According to MS2, TaWSe2Te2 (space group P-6m2, hexagonal) has a density of states within about 0.2 eV of the Fermi level of 0.497 states/eV per atom. At the PBE level, CaMn2As2 (space group P-3m1, trigonal) (ε_biax = +2% in the (0001) plane, all other strains zero) (remark: doubtful) shows a density of states within about 0.2 eV of the Fermi level of 0.177 states/eV per atom. According to PBEsol, HfN (space group P63/mmc) has a density of states within about 0.2 eV of the Fermi level of 0.265 states/eV per atom. According to PBEsol, Fe7Ru (space group P-6m2) has a density of states within about 0.2 eV of the Fermi level of 1.112 states/eV per atom, a shear modulus (Hill average) of 198.1 GPa, a Young's modulus (Hill average) of 493.9 GPa, an elastic constant C11 of 588.8 GPa, an elastic constant C12 of 198.4 GPa and an elastic constant C13 of 173.3 GPa. According to PBEsol, Mn2ZnAl (space group P4/mmm, tetragonal) has a density of states within about 0.2 eV of the Fermi level of 0.684 states/eV per atom, a mean Fermi velocity of 3.711 10⁵ m/s, a spin polarisation near the Fermi level of -46.77 % and a largest spin moment on one atom of 2.456 μB. At the r2SCAN level, WNbCSi (space group R3m) (+3.6% biaxial strain in the (0001) plane, other dimensions held) shows a density of states within about 0.2 eV of the Fermi level of 0.736 states/eV per atom, a mean Fermi velocity of 3.864 10⁵ m/s, an energy relative to the unstrained cell of 44.36 meV/atom and a mean in-plane stress, positive in tension of 13.60 GPa. At the PBEsol level, ScAuGe (space group P63mc, hexagonal) (under biaxial strain of +2% in the (11-20) plane) (remark: doubtful: the average over energy may be far from the value at the Fermi level itself, and can even change the other way) shows a density of states within about 0.2 eV of the Fermi level of 0.317 states/eV per atom. According to r2SCAN, CuGaSi (space group P4/nmm) (-3% biaxial strain in the (001) plane) has a density of states within about 0.2 eV of the Fermi level of 0.247 states/eV per atom.